| Crystal | Space group | Theory | Calculated band gap [eV] | measured |
|---|---|---|---|---|
| MnSe | Pmc21 | revPBE | 1.21 | MnSe (NaCl type, Fm-3m): band gap 2.5 eV |
| GeSi3O8 | P3 | PW91 | 4.86 | - |
| GaInCu2O4 | P-3m1 | GW (G0W0 from PBE) | 1.63 | - |
| CdBe4S5 | R3m | PBE0 | 3.61 | - |